Calculated properties

the gas-phase dissociative ionization Mg(OH)(acac) + e⁻ → Mg(OH) + acac⁺ (rearranged) + 2 e⁻ (acac: acetylacetonato) was studied in r²SCAN-D4//ωB97X-D3(BJ) (remark: not checked against measurements), where its thermodynamic threshold energy at 0 K equals 13.46 eV.
Within r2SCAN meta-GGA, vacancy-mediated migration of tin in tantalum carbide (TaC) [Fm-3m, cubic] (replacing carbon, with a carbon-site vacancy as its partner) (remark: this method missed its lab check) is found to have a Q at fixed vacancy concentration of 3.07 eV.
hydrogen interstitial defect in amorphous In-Ga-Zn oxide of metal composition In:Ga:Zn = 3:1:1 was studied in DD-PBE0 (remark: a learned potential made the glass; the activation energy is too high, to judge by measurements), where its sample-to-sample σ of the long-range E_m referenced to the deepest site, q = +1 equals 0.12 eV.
The etch step (*Si)3CH + H(g) → (*Si)2CH2 + *Si• (H• breaking the C-Si back bond, from the C side) on (000-1) face of 4H-SiC with one hydrogen atom bonded to every surface carbon atom (cell area 0.98 nm²) was studied in HSE06-D3(BJ)//r²SCAN+rVV10 (remark: not checked against measurements; on the hexagonally stacked one of this polytype's two terraces), where its adsorption energy of the pre-reaction complex (negative if exothermic) equals -0.03 eV and its ΔE_rxn from isolated reactants to product equals 0.44 eV.
Within HSE06 hybrid DFT, interstitial Pd in Al2SbAs [P-4m2] (an ordered alloy) (remark: a lower state may be missing; unreliable, as a larger cell changes the relaxation energy greatly; this method missed its lab check on levels) is found to have a Franck–Condon shift for electron capture at charge +1 of 0.22 eV and an average vibrational quantum for electron capture by a centre of charge +1 of 24 meV.
An F atom (in F4S; bonded to S, and to La of the surface; F-S 1.58 Å, F-surface La 3.00 Å) of reacted SF6 (split into F4S (on La) and 2 × F (on La)) on bare hexagonal La2O3(0001) (coverage 0.83 per nm²) was studied in HSE06 ΔSCF on r²SCAN+rVV10 geometries (remark: its lab check passed, but had no case like this; other products may be lower; a little less sure, as it converged slowly), where its binding energy E_b of the fluorine 1s level with respect to the vacuum level of the surface without adsorbates (calibrated to one measured line) equals 693.20 eV.
A Zn atom (bonded to 4 O; 3.89 Å from the defect) at interstitial H (charge -1; as H on metal; nearest metals Zn at 1.6 Å, Zn at 1.7 Å, In at 3.0 Å, Zn at 3.0 Å and In at 3.1 Å) in amorphous In-Zn oxide (In:Zn = 1:3) was studied in r2SCAN meta-GGA (remark: such values missed their lab check; a learned potential made the glass; the structure isn't a minimum in HSE06; usually not the lowest form at this charge), where its QCC C_Q for Zn-67 equals -17.5 MHz and its electric field gradient asymmetry parameter equals 0.56.
Within optB88-vdW//rev-vdW-DF2, the elementary step BBr2* + * → BBr* + Br* on Mo(111) (remark: the same calculation in rev-vdW-DF2 missed its lab check; no saddle was found on the path; a reactant or product has no intact minimum; further bonds break past the saddle) is found to have an E_a along the proposed path (from the adsorbed reactant) of 0.00 eV.
Within r²SCAN on r²SCAN+rVV10 geometries, a Cl atom (in Cl4Nb; bonded to Nb) of reacted NbCl5 (split into Cl4Nb (on Hf and O) and Cl (on Hf)) on bare monoclinic HfO2(-111) (coverage 0.76 per nm²) (remark: other products may be lower) is found to have a ground-state Bader charge of Cl of -0.46 e, a final-state Bader charge of Cl, including the core-hole charge of 0.13 e and an adsorbate Bader electron gain in the core-hole state (overstates charge transfer) of 0.33.
The magnesium-tin pair (MgIn–SnIn) in indium phosphide (InP) (global-minimum configuration found for each charge state) was studied in DD-r²SCAN, where its relaxation volume in charge state 0 equals -2.4 Å^3, its biaxial strain coefficient of the defect formation energy ((001) plane, tensile positive), lowest value over all orientations, charge state 0 equals 7 meV/%, its max. slope of formation energy vs. (001) biaxial tensile strain across orientational variants of the defect, charge 0 equals 11 meV/%, its strain sensitivity of the defect formation energy under [110] uniaxial tensile stress, signed minimum over orientations (q = 0) equals 3 meV/% and its highest slope of formation energy vs. tensile strain among defect orientations, uniaxial stress along [110], charge 0 equals 5 meV/%.
Within G0W0@ωB97X-D3(BJ)//ωB97X-D3(BJ), gaseous CaBr2 (name: calcium dibromide) is found to have a BE of occupied level 1 (levels counted from the highest, degeneracies grouped) of 10.4 eV.
Within PBEsol ΔSCF on r²SCAN+rVV10 geometries, an N atom (in a molecule with no bond to the surface; bonded to H and 2 Si) of intact adsorbed SiMe3(NHSiMe3) on adsorbate-free Ir (111) facet (surface coverage 0.98 nm⁻²) (remark: its lab check passed, but had no case like this; at best metastable, as a reacted form is lower) is found to have a N 1s core-level binding energy relative to E_F (calibrated against one experimental peak) of 396.76 eV.